First-principles data

When WAs4 in C2/c is calculated with DFT-r2SCAN, the volume is 20 Å^3/atom. We ran HISS on NbCu2 in Immm and found that its volume is 14 Å^3/atom.